Calculations on rhombohedral Zr$_2$Fe$_3$Ni [R$\bar{3}$m, no. 166] with r²SCAN yield an E$_f$ of -0.2 eV atom⁻¹.

Calculations on Zr8Co2IrCu [C222] with r²SCAN yield an E$_f$ of -0.3 eV atom⁻¹.

Calculations on orthorhombic MgFeB$_4$ [Pbam, no. 55] with r²SCAN yield an E$_f$ of -0.2 eV atom⁻¹.

With r²SCAN, we obtain for orthorhombic PbCd$_2$O$_4$ [Pbam, no. 55] an E$_f$ of -1.2 eV atom⁻¹.

With r2SCAN+rVV10, we obtain for GeIrS4 [C2/m] an E$_f$ of -0.4 eV atom⁻¹.

Calculations on orthorhombic RaSrGa$_4$O$_8$ [Imm2, no. 44] with r²SCAN yield an E$_f$ of -2.5 eV atom⁻¹.

Calculations on orthorhombic SrIr$_2$In$_3$ [Cmcm, no. 63] with r²SCAN yield an E$_f$ of -0.4 eV atom⁻¹.

With r²SCAN, we obtain for Ti7NbN8 [Fm-3m] an E$_f$ of -1.8 eV atom⁻¹.

With r²SCAN, we obtain for orthorhombic ScNiRhAu [Pmmm, no. 47] an E$_f$ of -0.6 eV atom⁻¹.

Calculations on monoclinic BaGa$_2$As [Cm, no. 8] with r2SCAN+rVV10 yield an E$_f$ of -0.7 eV atom⁻¹.

With r²SCAN, we obtain for monoclinic Ti$_3$Co$_2$Si$_4$ [C2/m, no. 12] an E$_f$ of -0.7 eV atom⁻¹.

Calculations on monoclinic Li$_2$AgCuF$_6$ [P2$_1$/c, no. 14] with r2SCAN+U yield an E$_f$ of -2.2 eV atom⁻¹.

Calculations on rhombohedral Li$_4$YPu$_3$S$_8$ [R$\bar{3}$m, no. 166] with r²SCAN yield an E$_f$ of -2.0 eV atom⁻¹.

With r²SCAN, we obtain for orthorhombic YSc$_3$ [Imm2, no. 44] an E$_f$ of 0.0 eV atom⁻¹.

With r²SCAN, we obtain for pyrite-type iridium ditelluride an E$_f$ of -0.2 eV atom⁻¹.

Calculations on monoclinic Nd$_{12}$C$_6$I$_{17}$ [C2/c, no. 15] with r2SCAN+rVV10 yield an E$_f$ of -1.4 eV atom⁻¹.

With r²SCAN, we obtain for orthorhombic Ca$_3$AgSn [Cmcm, no. 63] an E$_f$ of -0.5 eV atom⁻¹.

Calculations on tetragonal Sc$_2$Pd$_2$Ag [P4/mbm, no. 127] with r²SCAN yield an E$_f$ of -0.7 eV atom⁻¹.

In experiments on CsC8 (phase not stated), the formation enthalpy is -83.2 kJ/mol. With r²SCAN, we obtain for hexagonal cesium graphite [P6$_2$22, no. 180] an E$_f$ of -0.1 eV atom⁻¹.

With r2SCAN+rVV10, we obtain for Na2HgI4 [Fd-3m] an E$_f$ of -1.0 eV atom⁻¹.

With r2SCAN+rVV10, we obtain for BaHgBr4 [I41/a] an E$_f$ of -1.5 eV atom⁻¹.

Calculations on orthorhombic ScHfGe$_2$ [Amm2, no. 38] with r²SCAN yield an E$_f$ of -0.8 eV atom⁻¹.

Calculations on orthorhombic Lu$_3$Cu$_4$Si$_4$ [Immm, no. 71] with r²SCAN yield an E$_f$ of -0.7 eV atom⁻¹.

Calculations on Sr2Pd4Ga3Al [P-4m2] with r²SCAN yield an E$_f$ of -0.8 eV atom⁻¹.

Calculations on V4Ga5Al [P4/m] with r²SCAN yield an E$_f$ of -0.2 eV atom⁻¹.

Calculations on Na6MgO4 [P63mc] with r²SCAN yield an E$_f$ of -1.6 eV atom⁻¹.

With r²SCAN, we obtain for tetragonal ThCo$_2$Si$_2$ [I4/mmm, no. 139] an E$_f$ of -0.7 eV atom⁻¹.

Calculations on trigonal CsV$_2$SbO$_8$ [P$\bar{3}$, no. 147] with r²SCAN yield an E$_f$ of -2.3 eV atom⁻¹.

With r²SCAN, we obtain for tetragonal ScZr$_2$Ru$_3$ [P4/mmm, no. 123] an E$_f$ of -0.7 eV atom⁻¹.

Calculations on triclinic Mn$_3$S$_4$ [P$\bar{1}$, no. 2] with r²SCAN yield an E$_f$ of -0.9 eV atom⁻¹.

Calculations on triclinic C$_{20}$H$_{14}$N$_4$O$_4$ [P$\bar{1}$, no. 2] with r2SCAN+rVV10 yield an E$_f$ of 0.0 eV atom⁻¹.

Calculations on monoclinic Sc$_4$Ni$_2$GaGe$_4$ [C2/m, no. 12] with r²SCAN yield an E$_f$ of -0.8 eV atom⁻¹.